DFT results

Within HSE06 ΔSCF on r2SCAN+rVV10 geometries, an O atom (in a molecule with no bond to the surface; bonded to H and C; accepting an H bond from N, donating an H bond to N) of intact adsorbed acetic acid on amorphous Si3N4 with 4.3 NH2 and 4.3 NH per nm² (coverage 0.86 per nm²) (remark: not checked against measurements; one small patch, and a learned potential made the glass; the surface is metastable, as it has a lower form) is found to have an O 1s binding energy shift relative to O bonded to H and C in gas-phase AcOH of -3.27 eV.
Within HISS + one-dimensional multiphonon theory with HSE06 coupling, Ti on Hf's site next to interstitial Li in monoclinic HfO2 (P21/c) (net spin 1 μB at charge +2 and 0 μB at charge +1) (remark: the same atoms are lower as another defect; the host also self-traps holes; such values missed their lab check badly, and real capture can be far faster) is found to have a hole capture cross-section σ_p at room temperature via direct multiphonon emission, defect charge q = +1 before capture of 9e-20 cm².
A hydroxyl's O at interstitial H (charge +1) in amorphous indium-zinc oxide (1:2 In:Zn) was studied in r2SCAN with a full core hole (remark: such values missed their lab check; a learned potential made the glass; some sites aren't minima in HSE06; some sites include a lasting rearrangement of the glass), where its mean of 27 site-resolved O K-edge NEXAFS onsets (threshold of 0.25 Mb, spectra broadened by 1 eV and calibrated to the experimental peak of ZnO) equals 533.35 eV, its 27-site minimum of the O K-shell photoabsorption threshold E_th (0.25 Mb crossing, 1 eV smearing, calibrated to the experimental ZnO peak position) equals 532.73 eV, its 27-site maximum of the O K-shell photoabsorption threshold E_th (0.25 Mb crossing, 1 eV smearing, calibrated to the experimental ZnO peak position) equals 533.84 eV, its 1σ width of the distribution of O K-edge absorption onset energies over 27 sites equals 0.29 eV, its photon energy at which the O K-edge absorption cross-section rises to 0.25 Mb (mean of the 3 sites where the absorber is bonded to 2 In, 1 eV broadening, calibrated on the experimental ZnO peak) equals 533.01 eV and its photon energy at which the O K-edge cross-section first reaches 0.25 Mb, averaged over the 6 sites bonded to 2 In and 1 Zn (1 eV broadening, calibrated to the measured ZnO peak) equals 533.36 eV.
Within HISS, an O vacancy with added 2 H near the interface of amorphous SiO2 on β-Ga2O3(-201) (1.0 Å into the β-Ga2O3 from interface 1) (remark: one site in one model; the passivant doesn't stay bonded at the defect; its depth differs with its charge; the same calculation in HSE06 missed its lab check) is found to have a thermodynamic transition level ε(+2/0) relative to the β-Ga2O3 VBM of 4.31 eV.
Within r2SCAN+rVV10, Li/Si co-doped zinc-blende AlN (12.5% Li and 25% Si, as fractions of cation sites) (stress-free, one quasi-random Al30Si12Li6N48 cell) is found to have a V per cation of 20.21 Å3.
The recoil ejection of ZnF from the surface of initially bare amorphous InGaZnO4, then modified (O replaced by 2 F: 3.4 per nm²) (kick along the outward normal to the group ZnF as a whole with ligands that it shared with its neighbours, which has 2 Zn-O, 2 Zn-F and 1 F-Ga bonds to the surface and whose Zn lies 1.20 Å below the highest atom, 1.16 nm² cell at 0 K) was studied in r2SCAN molecular dynamics (remark: not checked against measurements; may be off, as the trajectory didn't conserve energy well; it passes close to another atom; a learned potential made the glass; the threshold for a recoil of one of its atoms alone could be quite different), where its threshold recoil energy at which the Zn leaves as ZnF2 equals 7.29 eV.
An F atom (bonded to Si of the surface) of adsorbed atomic F on SiO2(101) (α-cristobalite, single SiOH: 4.9 nm⁻²) (coverage 0.61 per nm²) was studied in r2SCAN ΔSCF on r2SCAN+rVV10 geometries (remark: not checked against measurements; at best metastable, as a reacted form is lower; a bond of the surface opens), where its F 1s binding energy shift relative to F bonded to H in gas-phase HF equals -1.98 eV, its initial-state term of ΔE_B(F 1s) relative to F attached to H in HF gas equals 0.20 eV and its final-state relaxation contribution to the F 1s chemical shift from fluorine bonded to hydrogen in the free HF molecule equals -2.18 eV.
a vacant O site near the interface of SiO2 on both polar faces of Al0.25Ga0.75N (1.0 Å into the amorphous SiO2 from interface 1, the metal face, (0001), of Al0.25Ga0.75N against SiO2, at a site bonded to 1 Al + 1 Si) was studied in HISS (remark: one site in one model; shallow levels aren't counted; includes a wider rearrangement of the stack), where its q(E_F = E_VBM), Al0.25Ga0.75N equals 2 e and its equilibrium charge state with E_F at the conduction band edge of Al0.25Ga0.75N equals -2 e.
Zn(C2H5)–acac bond cleavage in Zn(C2H5)(acac)*, leaving Zn(C2H5)* and acac*, on Pt(111) (acac: acetylacetonate) was studied in optB88-vdW//rev-vdW-DF2 (remark: the same calculation in rev-vdW-DF2 missed its lab check; a bond is so stretched that an adsorbate may be little more than its pieces; a pose with a barely broken bond is lower), where its activation energy from the adsorbed reactant equals 0.55 eV.
arsenic-doped diamond (Fd-3m, 3.12% of C sites substituted, 5.5×10²¹ cm⁻³) (periodic array of neutral dopants, at the undoped r2SCAN lattice, no spin-orbit coupling) was studied in DFT-r2SCAN (remark: not checked against measurements), where its Fermi energy referenced to the CBM (RBA, dopant-free host, same electron density) equals 0.642 eV and its rigid-band DOS at E_F of the host at the same n-type carrier concentration equals 1.5e+22 per eV per cm³.
Interstitial H (charge -1; 2.6 Å into the Si from the interface; nearest its centre are H at 0.0 Å, Si at 1.7 Å and Si at 2.4 Å) in a stack of SiO2/Si(110) was studied in PBEsol on HSE06 geometries (remark: atoms' shifts narrowly missed their lab check; one small model of the interface), where its defect-induced initial-state Si 2p core-level shift for one atom 4.2 Å from the defect center equals -0.36 eV, its defect-induced initial-state Si 2p core-level shift for one atom 4.3 Å from the defect center equals -0.38 eV and its defect-induced initial-state Si 2p core-level shift for one atom 4.4 Å from the defect center equals -0.31 eV.
A surface W atom (bonded to H and 10 W, and to Si of the adsorbate; 0.1 Å above the adsorbate-free surface's top heavy atom; one of 3 alike) beside reacted SiH2 (split into Si (on W) and 2 × H (on W)) on adsorbate-free W(110) (coverage 0.88 per nm²) was studied in RPBE ΔSCF on r2SCAN+rVV10 geometries (remark: its lab check passed, but had no case like this; other products may be lower), where its E_B(W 4f7/2) (E_F = 0, calibrated to one experimental line) equals 31.30 eV and its XPS chemical shift of W 4f7/2 from the substrate component equals -0.09 eV.
Within HSE06 (partly with r2SCAN force constants) + T-matrix and Boltzmann transport, a S-on-C substitution (SC) in beta-SiC (charge +1, 1 unpaired electron, no free-carrier scattering) (remark: the same calculation in r2SCAN missed its lab check on dopants that give free carriers; the defect's scattering is probably a little low; leaves out scattering by the defect's spin or reorientation; may not be converged in the phonon mesh) is found to have a defect concentration giving Δκ_L/κ_L,0 = −10% at room temperature of 7.6e+18 cm^-3 and a defect concentration giving Δκ_L/κ_L,0 = −50% at room temperature of 1.8e+20 cm^-3.
Within LAK on r2SCAN geometries, an O atom (neighbours Ga at 1.88 Å (which has 4 O), Ga at 1.90 Å (4 O), Ga at 1.94 Å (4 O); 2.56 Å from the defect) at an O vacancy (charge 0; the missing O was bonded to 3 Ga; nearest metals Ga at 1.4 Å, Ga at 1.8 Å, Ga at 2.2 Å, Ga at 2.8 Å and Ga at 3.0 Å) in Ga2O3 in the amorphous state (remark: such values missed their lab check; a learned potential made the glass) is found to have a ¹⁷O quadrupolar coupling constant C_Q of 6.10 MHz and an asymmetry parameter η of the electric field gradient tensor of 0.15.
the reaction Ir(EtCp)(chd)(g) + 9/2 CH3OH(g) → Ir(s) + 13/2 C2H4(g) + 9/2 HCHO(g) (chd: 1,3-cyclohexadiene) was studied in ωB97M(2) with measured sublimation enthalpies (remark: the same calculation in ωB97M-V missed its lab check), where its Δ_rH(298 K) equals 6.82 eV.
Within PBEsol on rescaled r2SCAN geometries, a free-standing 0.29 nm thick (110) film of Ta2Si (I4/mcm) (3 atomic layers, both faces Ta-terminated and cut 0.75 Å above the next Si layer) (remark: this method missed its lab check on elements' work functions; the relaxation wasn't fully converged) is found to have a Φ of 4.11 eV.
Within ωB97M-V/SMD//B3LYP-D4, the third transition state in the aqueous oxidation of the Si-Ge bond of Si(OH)3-Ge(SiH3)3 (a cluster model of SiGe) by HO2⁻ (3 further explicit waters, etchant at 1 mol/L, multistep oxidation; at this point: Ge-O forms and O-O breaks) is found to have an IAO atomic charge at the Si centre of 1.94 e and an IAO atomic charge on the departing Ge atom of -0.57 e.
a bilayer of ZrSSe (S-Zr-Se from the bottom) on ZrSSe (Se-Zr-S from the bottom) in AcB CaB stacking (sites lettered from the bottom, anions in capitals) was studied in HSE06 on r2SCAN+rVV10 geometries (remark: not checked against measurements), where its energy of the valence band top at the Gamma point measured from the vacuum level above equals -6.465 eV, its VBM weight on layer 1 from the bottom equals 53 %, its VBM weight on layer 2 from the bottom equals 47 %, its E_CBM(M) − E_vac (top side) equals -5.039 eV, its CBM weight on layer 1 from the bottom equals 49 % and its CBM weight on layer 2 from the bottom equals 51 %.
An O atom (neighbours Ga at 1.90 Å (which has 4 O), Zn at 2.04 Å (4 O), Ga at 2.08 Å (5 O), Zn at 2.09 Å (3 O); 2.98 Å from the defect) at an O vacancy holding one H (charge 0; as H on metal; the missing O was bonded to 4 Zn; nearest metals Zn at 1.5 Å, Zn at 1.6 Å, Zn at 1.8 Å, Zn at 2.4 Å and Zn at 3.5 Å) in amorphous gallium-zinc oxide (1:2 Ga:Zn) was studied in LAK on r2SCAN geometries (remark: not checked against measurements; a learned potential made the glass; this form is never the stable one in HSE06), where its Fermi contact coupling A_iso of ¹⁷O equals -53.1 MHz, its smallest-magnitude ¹⁷O A-tensor principal component equals -44.5 MHz, its principal ¹⁷O HFCC (middle in magnitude) equals -44.7 MHz and its largest-magnitude ¹⁷O A-tensor principal component equals -70.1 MHz.
Within r2SCAN with a full core hole, an O atom (neighbours In at 2.08 Å (which has 6 O), In at 2.09 Å (6 O), In at 2.16 Å (6 O)) in a-In–Ga–Zn–O with cation ratio In:Ga:Zn = 2:1:1 (defect-free, quenched sample 8, 1 eV broadening, energy scale calibrated to ZnO's measured peak) (remark: such values missed their lab check; a learned potential made the glass) is found to have an O K-edge absorption onset at a cross section of 0.25 Mb of 531.45 eV, an E_centroid (O K-edge XAS, 528–548 eV) of 538.07 eV, a photon energy of the 1st of 2 absorption maxima at the oxygen K edge of 533.1 eV and an energy position of oxygen K-edge XANES peak 2 of 2 of 538.2 eV.
Within RPBE//r2SCAN+rVV10, the reaction Zn(C2H5)2(g) → ZnC2H5* + C2H5* (dissociative adsorption; ZnC2H5 goes to the As atom and C2H5 to the In atom) at two bonded surface atoms (bare In and bare As) on clean InAs (110) (1.57 nm² cell) (remark: not checked against measurements) is found to have an adsorption energy prior to reaction, negative for binding of 0.42 eV and a reaction energy relative to the separated reactants of -0.08 eV.
substitutional Ge on an Al site near the amorphous Al2O3/amorphous InGaZnO4 interface (0.5 Å into the amorphous Al2O3 from interface 2, at a site bonded to 4 O) was studied in HISS (remark: one site in one model; shallow levels aren't counted), where its q for E_VBM ≤ E_F ≤ E_CBM in a-InGaZnO4 equals 1 e.
Within r2SCAN ΔSCF, a Ga atom (with a share of the trapped electrons; neighbours O at 1.87, 1.92 and 1.98 Å; nearest metal Ga at 2.45 Å; 1.82 Å from the defect) at an O vacancy holding one H (charge -1; as H on metal; the missing O was bonded to 3 Ga; nearest metals Ga at 1.7 Å, Ga at 1.8 Å, Ga at 2.2 Å, Zn at 2.9 Å and Ga at 3.1 Å) in amorphous Ga-Zn oxide (Ga:Zn = 2:1) (remark: not checked against measurements; a learned potential made the glass; metals trap two of the electrons; without the cell's charged background, about 0.2 eV higher per unit of positive charge) is found to have a Ga 2p core-level shift (CLS) from the mean Ga binding energy in the pristine film of -0.19 eV.
The band of the Ge-H stretch of GeH bonded to three Ge (one mode per cell) at the reacting site before the step Ge-H* + Hf(NEtMe)4 → Ge-NEtMe* + HfH(NEtMe)3 on H-passivated Ge(100)-2×1 surface made up of H–Ge–Ge–H dimers (1.3 nm² cell) was studied in rev-vdW-DF2, where its average length of the bonds undergoing the stretching vibration equals 1.557 angstrom.